Simulation summary

rev-vdW-DF2 run on CH3C(O)2CHC(CH3)O/Mo(321) (remark: some starts fell apart, so it may be short-lived) finished: total net Bader charge summed over the adsorbate atoms = -1.81 e, adsorption-induced work function change at a coverage of one adsorbate per 1.11 nm² = -0.49 eV, highest-frequency harmonic mode of the adsorbate = 3099 cm^-1
r2SCAN+rVV10 run on CH3F on a (2×2)-O overlayer at hcp hollows on Ru(0001), θ_O = 1/4 ML, adsorbed as the whole molecule, 0.99 per square nanometre finished: q_ads (Bader, net) = 0.01 e, change in work function on adsorption (ΔΦ) = -0.74 eV